DFT results

## LaNiO3 (space group R-3c)
r2SCAN+rVV10 results
near-Fermi-level density of states (DOS, window half-width ≈ 0.4 eV): 0.116 states/eV per atom
spin polarisation in the vicinity of the Fermi level: 92.83 %
highest spin moment of any atom: 1.006 Bohr magnetons

## Sc3C2Sb (space group P63/mmc, no. 194), neutral point defect V_{C}, 36-atom cell
HISS results
near-Fermi-level density of states (DOS, window half-width ≈ 0.4 eV): 0.234 states/eV per atom

## Ca2LaAl9 (space group C2/m, no. 12)
GAM results
near-Fermi-level density of states (DOS, window half-width ≈ 0.4 eV): 0.466 states/eV per atom

## BaTaRuAs2 (space group I-4m2, no. 119), point defect Al_{As}, 1 in 10
r2SCAN+SOC results
near-Fermi-level density of states (DOS, window half-width ≈ 0.4 eV): 0.422 states/eV per atom

## Hf2TiSi2 (space group C2/m, no. 12)
LAK results
near-Fermi-level density of states (DOS, window half-width ≈ 0.4 eV): 0.549 states/eV per atom

## Pt9Sn2Sb (space group P4/mmm, no. 123), neutral point defect N_{i}, 24-atom cell
DFT-r2SCAN results
near-Fermi-level density of states (DOS, window half-width ≈ 0.4 eV): 0.406 states/eV per atom

## HfTa4VC4 (space group P2/m, no. 10), neutral point defect v_{Ta} (site 1 of 2), 30-atom cell
DFT-PBEsol results
remark: doubtful: it relaxed to a cell whose proportions differ from the given one's by over 8%
near-Fermi-level density of states (DOS, window half-width ≈ 0.4 eV): 0.386 states/eV per atom

## YRhSb (space group F-43m, no. 216), point defect Sc_{Y}, 1 in 8
rMS-RPBEl results
near-Fermi-level density of states (DOS, window half-width ≈ 0.4 eV): 0.868 states/eV per atom

## AlB2-type tantalum diboride (space group P6/mmm, no. 191), point defect Ce_{Ta}, 25% Ce
DFT-HSE06 results
near-Fermi-level density of states (DOS, window half-width ≈ 0.4 eV): 0.308 states/eV per atom

## V2TiMoS8 (space group Pmm2, no. 25), point defect Pb_{V} (site 2 of 2), 1 in 4
DFT (LDA) results
near-Fermi-level density of states (DOS, window half-width ≈ 0.4 eV): 0.596 states/eV per atom
spin polarisation in the vicinity of the Fermi level: 8.94 %
total magnetization of the cell: 2.59 Bohr magnetons
highest spin moment of any atom: 0.885 Bohr magnetons

## NbW3 (space group Fm-3m), neutral Nb vacancy, 32-atom cell
HISS results
near-Fermi-level density of states (DOS, window half-width ≈ 0.4 eV): 0.400 states/eV per atom

## Pt8Au (space group I4/mmm, no. 139), neutral point defect V_{Pt} (next to 1 Au and 11 Pt), 27-atom cell
r2SCAN+SOC results
near-Fermi-level density of states (DOS, window half-width ≈ 0.4 eV): 1.265 states/eV per atom